Simulation summary

compound & space group & case & theory & remark & result \\
\hline
rock-salt RbBr & - & neutral Li$_{\mathrm{i}}$, 32-atom cell, Br-rich & optB88-vdW & doubtful: it includes the strain energy of another functional's geometry & energy of formation 1.3 eV \\
NbMoSe$_4$ & Pmma, no. 51 & 2D form, 3 layers & LDA & - & E$_{vac}$ − E$_F$ 5.9 eV \\
InTe & I4/mmm, no. 139 & under +1% of biaxial strain in the (001) plane & r2SCAN & - & N(E) within ~0.4 eV of E$_F$ 0.411 states/eV per atom \\
PdNiGeSi (100) & Pmn2$_1$, no. 31 & 5.2 Å film & PW91 & doubtful: it includes the strain energy of another functional's geometry & γ$_{surf}$ 1.2 J/m² \\
TaMoS4 & P-6m2 & - & PBE & - & N(E) within ~0.4 eV of E$_F$ 0.330 states/eV per atom \\
ordered GaP$_{0.5}$Sb$_{0.5}$ (11$\bar{2}$0) & P3m1, no. 156 & 6.1 Å film & PBE & doubtful: it includes the strain energy of another functional's geometry & γ$_{surf}$ 0.4 J/m² \\
AlGa$_5$Se$_6$ & - & 2D form & PBE+D3 & doubtful & ionization potential 5.8 eV \\
AuCuO & Cmme, no. 67 & neutral Vac$_{\mathrm{Cu}}$, 24-atom cell & PBEsol & - & mean radial displacement of the defect's first coordination shell (positive outward) -0.190 Å; greatest distance moved by any host atom 0.191 Å \\